A neutral O vacancy (next to 1 Mg and 2 Ti) in SrMg2Ti2O7 [Imm2] (24-atom cell, from the pure elements) was studied in HSE06 (remark: doubtful: it includes the strain energy of another functional's geometry), where its defect formation enthalpy ΔH_f equals 6.01 eV.
Within OFR2, a neutral Ni vacancy in ScRuNiSi2 [I-4m2] (25-atom cell, from the pure elements) (remark: doubtful: it includes the strain energy of another functional's geometry) is found to have a defect formation enthalpy ΔH_f of 2.35 eV.